First-principles data

When a Zn atom (bonded to 4 O at 1.96 to 2.05 Å) in amorphous mixed oxide of indium, gallium and zinc in the atomic proportions 5:1:3 (pristine, quenched model 6) is calculated with LAK on r²SCAN geometries (remark: such values missed their lab check; a learned potential made the glass), the ⁶⁷Zn quadrupolar coupling constant C_Q is -20.8 MHz.